Simulation summary

Formula  System  Theory  Remark  Result
free-standing ZrO2 slab (parent phase: monoclinic P21/c, orientation: (010), cation layers: 6)  with 1 × (O added as a peroxide) on each face per 27 Å² cell  HSE06 on r²SCAN+rVV10 geometries  not checked against measurements  surface energy γ (mean of both faces, relative to the crystal and free O2 at 0 K) 1.3 J/m2; relative energy ΔE taking the bulk m-phase (P21/c) and isolated O2 at 0 K as zero 373.8 meV per cation; oxygen adsorption energy E_ads per adatom in the peroxo configuration, with respect to the clean film and O2 (exothermic if negative) 0.074 eV; absolute difference in E_vac between the top and bottom surfaces 0.00 eV; ionisation energy change ΔIE from the bare film (bulk band-edge reference, two-face average) 0.02 eV
isolated slab with 8 metal-atom layers built from bulk ferroelectric Pca21 Hf0.5Zr0.5O2 in the (110) orientation  polar axis c, Hf and Zr in alternate planes, at +1.5% biaxial strain, bare  r²SCAN on r²SCAN+rVV10 geometries  not checked against measurements  surface energy γ (mean of both faces, relative to the equally strained crystal) 1.6 J/m2; energy difference ΔE relative to the undeformed monoclinic (P21/c) bulk crystal 555.4 meV per cation; bulk energy difference ΔE (equally strained parent crystal minus unstrained monoclinic P21/c) 68.7 meV per cation; absolute difference in E_vac between the top and bottom surfaces 0.00 eV